Calculated properties

r2SCAN ΔSCF on r2SCAN+rVV10 geometries run on amorphous Al2O3 surface at a coverage of 7.2 OH per nm², Cl atom (bonded to Mo; accepting 2 H bonds from O; one of 4 alike) of intact adsorbed MoCl5, adsorbed at a surface density of 0.90 × 10¹⁴ per cm² (remark: its lab check passed, but had no case like this; one small patch, and a learned potential made the glass; the surface is metastable, as it has a lower form) finished: Cl 2p3/2 binding energy (referenced to the vacuum level of the adsorbate-free surface, calibrated to one measured line) = 203.77 eV
PBEsol ΔSCF on r2SCAN+rVV10 geometries run on bare Si0.5Ge0.5(100), with buckled dimers (p(2×2)), Cl atom (bonded to Al; one of 2 alike) of intact adsorbed AlCl3, coverage 0.82 per nm² (remark: its lab check passed, but had no case like this; one random arrangement of the alloy) finished: Cl 2p3/2 binding energy (referenced to the vacuum level of the adsorbate-free surface, calibrated to one measured line) = 203.86 eV
r2SCAN ΔSCF on r2SCAN+rVV10 geometries run on HfO2(-111) (monoclinic, hydroxylated, 2.3 terminal OH nm⁻² + 2.3 bridging OH nm⁻²), Cl atom (bonded to Hf of the surface; accepting an H bond from O) of reacted SiMe2Cl2 (split into C2H6ClSi (on Hf and O) and Cl (on Hf)), adsorbed at a surface density of 0.76 × 10¹⁴ per cm² (remark: its lab check passed, but had no case like this; other products may be lower) finished: Cl 2p3/2 binding energy (referenced to the vacuum level of the adsorbate-free surface, calibrated to one measured line) = 202.91 eV
HSE06 ΔSCF on r2SCAN+rVV10 geometries run on hydroxylated (-111) face of monoclinic-phase ZrO2 bearing 4.5 bridging OH groups per square nanometer, Cl atom (in Cl2Hf; bonded to Hf) of the adsorbed product of the step O-H* + O-HfCl3* → (O)2HfCl2* + HCl (earlier: HfCl4 binds at O-H and loses Cl as HCl), adsorbed at a surface density of 0.75 × 10¹⁴ per cm² (remark: its lab check passed, but had no case like this; the product may have lower forms) finished: Cl 2p3/2 binding energy (referenced to the vacuum level of the adsorbate-free surface, calibrated to one measured line) = 202.74 eV
PBEsol ΔSCF on r2SCAN+rVV10 geometries run on β-Si3N4(0001) with 6.0 OH and 6.0 NH per nm², Cl atom (bonded to Si; one of 5 alike) of intact adsorbed Si2Cl6, coverage 0.67 per nm² (remark: its lab check passed, but had no case like this; the surface is metastable, as it has a lower form; partly dissociated, with a bond stretched by over 18%; a bond of the surface opens) finished: Cl 2p3/2 binding energy (referenced to the vacuum level of the adsorbate-free surface, calibrated to one measured line) = 205.24 eV
HSE06 ΔSCF on r2SCAN+rVV10 geometries run on pristine anatase TiO2(101), Cl atom (bonded to Ta, and to Ti of the surface; one of 2 alike) of intact adsorbed TaCl5, adsorbed at a surface density of 0.86 × 10¹⁴ per cm² (remark: its lab check passed, but had no case like this) finished: Cl 2p3/2 binding energy (referenced to the vacuum level of the adsorbate-free surface, calibrated to one measured line) = 204.06 eV
r2SCAN ΔSCF on r2SCAN+rVV10 geometries run on bare W(110), Cl atom (in Cl2Nb; bonded to Nb, and to W of the surface; one of 2 alike) of reacted NbCl5 (split into Cl2Nb (on W) and 3 × Cl (on W)), coverage 0.88 per nm² (remark: its lab check passed, but had no case like this; other products may be lower) finished: binding energy of the Cl 2p3/2 photoemission line (zero at the Fermi level, calibrated using one measured line) = 199.09 eV
r2SCAN ΔSCF on r2SCAN+rVV10 geometries run on unpassivated diamond (100) 2×1 with symmetric dimers, Cl atom (in CH2AlCl; bonded to Al) of reacted AlMe2Cl (split into CH2AlCl (on C), CH3 (on C) and H (on C)), adsorbed at a surface density of 0.99 × 10¹⁴ per cm² (remark: its lab check passed, but had no case like this; other products may be lower) finished: Cl 2p3/2 binding energy (referenced to the vacuum level of the adsorbate-free surface, calibrated to one measured line) = 205.26 eV
RPBE ΔSCF on r2SCAN+rVV10 geometries run on Ir(111)-(2×2) with 0.25 ML of O in fcc sites, Cl atom (bonded to Si) of intact adsorbed SiMe2Cl2, adsorbed at a surface density of 0.98 × 10¹⁴ per cm² (remark: its lab check passed, but had no case like this; at best metastable, as a reacted form is lower; the hole is probably overscreened in this small cell) finished: binding energy of the Cl 2p3/2 photoemission line (zero at the Fermi level, calibrated using one measured line) = 199.82 eV
r2SCAN ΔSCF on r2SCAN+rVV10 geometries run on Cu2O(111) (clean surface), Cl atom (in Cl4Si2; bonded to Si; one of 3 alike) of reacted Si2Cl6 (split into Cl4Si2 (on Cu and O) and 2 × Cl (on Cu)), adsorbed at a surface density of 0.81 × 10¹⁴ per cm² (remark: its lab check passed, but had no case like this; another termination may be more stable; the surface is metastable, as it has a lower form; other products may be lower) finished: Cl 2p3/2 binding energy (referenced to the vacuum level of the adsorbate-free surface, calibrated to one measured line) = 204.84 eV
r2SCAN ΔSCF on r2SCAN+rVV10 geometries run on (2×1)-reconstructed Ge(100) surface with one Ge–SH and one Ge–H per dimer, all Ge–SH on the same side of the row, Cl atom (in Cl3Hf; bonded to Hf; Cl-Hf 2.30 Å) of the adsorbed product of the step S-H* + HfCl4 → S-HfCl3* + HCl, adsorbed at a surface density of 0.78 × 10¹⁴ per cm² (remark: its lab check passed, but had no case like this; the product may have lower forms) finished: Cl 2p3/2 binding energy (referenced to the vacuum level of the adsorbate-free surface, calibrated to one measured line) = 204.35 eV
PBEsol ΔSCF on r2SCAN+rVV10 geometries run on adsorbate-free Mo(110), Cl atom (bonded to Si, and to Mo of the surface; one of 2 alike) of intact adsorbed SiCl2, adsorbed at a surface density of 0.89 × 10¹⁴ per cm² (remark: its lab check passed, but had no case like this; at best metastable, as a reacted form is lower) finished: binding energy of the Cl 2p3/2 photoemission line (zero at the Fermi level, calibrated using one measured line) = 198.94 eV
PBEsol ΔSCF on r2SCAN+rVV10 geometries run on TiN(100) (clean surface), Cl atom (in Cl2Si; bonded to Si, and to Ti of the surface; one of 2 alike) of the adsorbed product of the step SiCl3* → SiCl2* + Cl* (earlier: Si2Cl6 dissociates at its bond to SiCl3; SiCl3 = trichlorosilyl), adsorbed at a surface density of 0.86 × 10¹⁴ per cm² (remark: its lab check passed, but had no case like this; the program warned about the relaxation's electronic state; the product may have lower forms) finished: binding energy of the Cl 2p3/2 photoemission line (zero at the Fermi level, calibrated using one measured line) = 199.73 eV
PBEsol ΔSCF on r2SCAN+rVV10 geometries run on adsorbate-free hexagonal La2O3(0001), Cl atom (bonded to Hf) of intact adsorbed HfCl4, adsorbed at a surface density of 0.83 × 10¹⁴ per cm² (remark: its lab check passed, but had no case like this; a little less sure, as it converged slowly) finished: Cl 2p3/2 binding energy (referenced to the vacuum level of the adsorbate-free surface, calibrated to one measured line) = 203.28 eV
r2SCAN ΔSCF on r2SCAN+rVV10 geometries run on AlN(10-10) (clean surface), Cl atom (bonded to N of the surface) of reacted Cl2 (split into Cl (on Al) and Cl (on N)), adsorbed at a surface density of 1.08 × 10¹⁴ per cm² (remark: its lab check passed, but had no case like this; other products may be lower; less sure, as electrons probably drifted into a level that the hole pulls down) finished: Cl 2p3/2 binding energy (referenced to the vacuum level of the adsorbate-free surface, calibrated to one measured line) = 205.54 eV
HSE06 ΔSCF on r2SCAN+rVV10 geometries run on InP(110) (clean surface), Cl atom (in Cl3Si; bonded to Si; Cl-Si 2.06 Å; one of 2 alike) of the adsorbed product of the step Si2Cl6 → SiCl3* + SiCl3* (SiCl3 = trichlorosilyl), adsorbed at a surface density of 0.68 × 10¹⁴ per cm² (remark: its lab check passed, but had no case like this; the product may have lower forms) finished: Cl 2p3/2 binding energy (referenced to the vacuum level of the adsorbate-free surface, calibrated to one measured line) = 204.30 eV
r2SCAN ΔSCF on r2SCAN+rVV10 geometries run on amorphous SiO2 with 4.1 OH per nm², Cl atom (bonded to Mo; accepting 2 H bonds from O; one of 5 alike) of intact adsorbed MoCl5, coverage 0.69 per nm² (remark: its lab check passed, but had no case like this; one small patch, and a learned potential made the glass; the surface is metastable, as it has a lower form) finished: Cl 2p3/2 binding energy (referenced to the vacuum level of the adsorbate-free surface, calibrated to one measured line) = 204.90 eV
PBEsol ΔSCF on r2SCAN+rVV10 geometries run on pristine p(2×2)-reconstructed Si(100) with buckled dimers, Cl atom (in Cl3W; bonded to W, and to Si of the surface; one of 2 alike) of reacted WCl5 (split into Cl3W (on Si) and 2 × Cl (on Si)), adsorbed at a surface density of 0.85 × 10¹⁴ per cm² (remark: its lab check passed, but had no case like this; other products may be lower) finished: Cl 2p3/2 binding energy (referenced to the vacuum level of the adsorbate-free surface, calibrated to one measured line) = 204.72 eV
PBEsol ΔSCF on r2SCAN+rVV10 geometries run on adsorbate-free Cu(100), Cl atom (bonded to Mo) of intact adsorbed MoO2Cl2, adsorbed at a surface density of 0.99 × 10¹⁴ per cm² (remark: its lab check passed, but had no case like this; at best metastable, as a reacted form is lower; a charge-transfer final state, so the main line may lie higher) finished: binding energy of the Cl 2p3/2 photoemission line (zero at the Fermi level, calibrated using one measured line) = 198.49 eV
r2SCAN ΔSCF on r2SCAN+rVV10 geometries run on adsorbate-free Pt(111), Cl atom (bonded to Mo, and to Pt of the surface; Cl-Mo 2.37 Å, Cl-surface Pt 2.53 Å) of intact adsorbed MoO2Cl2, adsorbed at a surface density of 0.94 × 10¹⁴ per cm² (remark: its lab check passed, but had no case like this; partly dissociated, with a bond stretched by over 18%) finished: binding energy of the Cl 2p3/2 photoemission line (zero at the Fermi level, calibrated using one measured line) = 198.15 eV
PBEsol ΔSCF on r2SCAN+rVV10 geometries run on adsorbate-free Ta(110), Cl atom (bonded to 3 Ta of the surface) of reacted ClF3 (split into Cl (on Ta) and 3 × F (on Ta)), adsorbed at a surface density of 0.81 × 10¹⁴ per cm² (remark: its lab check passed, but had no case like this; other products may be lower) finished: binding energy of the Cl 2p3/2 photoemission line (zero at the Fermi level, calibrated using one measured line) = 199.72 eV
HSE06 ΔSCF on r2SCAN+rVV10 geometries run on clean β-Ga2O3(010) slab, Cl atom (in Cl4Ta; bonded to Ta, and to Ga of the surface; Cl-Ta 2.40 Å, Cl-surface Ga 2.36 Å; one of 2 alike) of reacted TaCl5 (split into Cl4Ta (on Ga and O) and Cl (on Ga)), adsorbed at a surface density of 0.73 × 10¹⁴ per cm² (remark: its lab check passed, but had no case like this; the surface is metastable, as it has a lower form; other products may be lower) finished: Cl 2p3/2 binding energy (referenced to the vacuum level of the adsorbate-free surface, calibrated to one measured line) = 205.56 eV
r2SCAN ΔSCF on r2SCAN+rVV10 geometries run on clean In2O3(111) (bixbyite, space group Ia-3), Cl atom (in Cl3Si; bonded to Si; Cl-Si 2.10 Å) of reacted SiCl4 (split into Cl3Si (on O) and Cl (on In)), adsorbed at a surface density of 0.56 × 10¹⁴ per cm² (remark: its lab check passed, but had no case like this; other products may be lower) finished: Cl 2p3/2 binding energy (referenced to the vacuum level of the adsorbate-free surface, calibrated to one measured line) = 205.83 eV
HSE06 ΔSCF on r2SCAN+rVV10 geometries run on pristine (10-10)-oriented slab of wurtzite-phase ZnO, Cl atom (bonded to Hf, and to Zn of the surface; one of 4 alike) of intact adsorbed HfCl4, adsorbed at a surface density of 0.75 × 10¹⁴ per cm² (remark: its lab check passed, but had no case like this) finished: Cl 2p3/2 binding energy (referenced to the vacuum level of the adsorbate-free surface, calibrated to one measured line) = 204.37 eV
r2SCAN ΔSCF on r2SCAN+rVV10 geometries run on (OH + H)/GaAs(110) (one Ga-OH bond per top Ga, one As-H bond per top As), Cl atom (in Cl3Ti; bonded to Ti; accepting an H bond from O; one of 3 alike) of the adsorbed product of the step O-H* + TiCl4 → O-TiCl3* + HCl, adsorbed at a surface density of 0.74 × 10¹⁴ per cm² (remark: its lab check passed, but had no case like this; the surface is metastable, as it has a lower form; the product may have lower forms) finished: Cl 2p3/2 binding energy (referenced to the vacuum level of the adsorbate-free surface, calibrated to one measured line) = 204.22 eV
r2SCAN ΔSCF on r2SCAN+rVV10 geometries run on adsorbate-free Al(111), Cl atom (bonded to Ta; Cl-Ta 2.37 Å) of intact adsorbed TaCl5, adsorbed at a surface density of 0.91 × 10¹⁴ per cm² (remark: its lab check passed, but had no case like this; a charge-transfer final state, so the main line may lie higher) finished: binding energy of the Cl 2p3/2 photoemission line (zero at the Fermi level, calibrated using one measured line) = 197.37 eV
PBEsol ΔSCF on r2SCAN+rVV10 geometries run on In0.5Ga0.5As(110) (clean surface), Cl atom (in Cl3Si; bonded to Si; one of 3 alike) of reacted SiCl4 (split into Cl3Si (on As) and Cl (on Ga)), adsorbed at a surface density of 0.69 × 10¹⁴ per cm² (remark: its lab check passed, but had no case like this; the alloy is an ordered stand-in; other products may be lower) finished: Cl 2p3/2 binding energy (referenced to the vacuum level of the adsorbate-free surface, calibrated to one measured line) = 204.79 eV
r2SCAN ΔSCF on r2SCAN+rVV10 geometries run on adsorbate-free Co(0001), Cl atom (in Cl2Ti; bonded to Ti, and to Co of the surface; one of 2 alike) of the adsorbed product of the step TiCl3* → TiCl2* + Cl* (earlier: TiCl4 dissociates at its bond to Cl), adsorbed at a surface density of 1.19 × 10¹⁴ per cm² (remark: its lab check passed, but had no case like this; the product may have lower forms) finished: binding energy of the Cl 2p3/2 photoemission line (zero at the Fermi level, calibrated using one measured line) = 198.50 eV
PBEsol ΔSCF on r2SCAN+rVV10 geometries run on clean NiSi(010) slab (Miller indices referred to the Pnma cell with b shortest), Cl atom (bonded to Si and Ni of the surface) of reacted NbCl5 (split into Cl3Nb (on Ni and Si), Cl (on Si) and Cl (on Ni and Si)), adsorbed at a surface density of 0.89 × 10¹⁴ per cm² (remark: its lab check passed, but had no case like this; the thin slab distorts; the surface is metastable, as it has a lower form; other products may be lower) finished: binding energy of the Cl 2p3/2 photoemission line (zero at the Fermi level, calibrated using one measured line) = 198.31 eV
PBEsol ΔSCF on r2SCAN+rVV10 geometries run on amorphous InGaZnO4 surface at a coverage of 6.9 OH per nm², Cl atom (in Cl2HHfO; bonded to Hf; accepting an H bond from O; one of 2 alike) of the adsorbed product of the step O-HfCl3* + H2O → O-HfCl2(OH)* + HCl (earlier: HfCl4 binds at O-H and loses Cl as HCl), adsorbed at a surface density of 0.86 × 10¹⁴ per cm² (remark: its lab check passed, but had no case like this; one small patch, and a learned potential made the glass; the surface is metastable, as it has a lower form; the product may have lower forms) finished: Cl 2p3/2 binding energy (referenced to the vacuum level of the adsorbate-free surface, calibrated to one measured line) = 202.57 eV
HSE06 ΔSCF on r2SCAN+rVV10 geometries run on amorphous Ta2O5 with 4.7 OH per nm², Cl atom (in ClH2Si; bonded to Si; accepting an H bond from O) of reacted SiH2Cl2 (split into ClH2Si (on O) and Cl (on Ta)), coverage 0.79 per nm² (remark: its lab check passed, but had no case like this; one small patch, and a learned potential made the glass; the surface is metastable, as it has a lower form; other products may be lower) finished: Cl 2p3/2 binding energy (referenced to the vacuum level of the adsorbate-free surface, calibrated to one measured line) = 204.72 eV
PBEsol ΔSCF on r2SCAN+rVV10 geometries run on bare Ru(0001), Cl atom (bonded to Si) of intact adsorbed SiMeCl3, coverage 0.99 per nm² (remark: its lab check passed, but had no case like this; at best metastable, as a reacted form is lower; the hole is probably overscreened in this small cell; a charge-transfer final state, so the main line may lie higher) finished: binding energy of the Cl 2p3/2 photoemission line (zero at the Fermi level, calibrated using one measured line) = 200.49 eV